HSE06 on r2SCAN geometries gives an In atom (bonded to 5 O and 1 H; to 6 O without the defect; 2.40 Å from the defect) at interstitial H (charge -1; as H on metal; nearest metals Ga at 1.7 Å, In at 2.0 Å, In at 2.4 Å, In at 3.2 Å and Ga at 3.4 Å) in low-density a-InGaZnO4 (ρ = 4.75 g/cm³) (remark: such values missed their lab check, which had only other elements; a learned potential made the glass; usually not the lowest form at this charge) a quadrupole coupling C_Q of ¹¹⁵In of 346 MHz.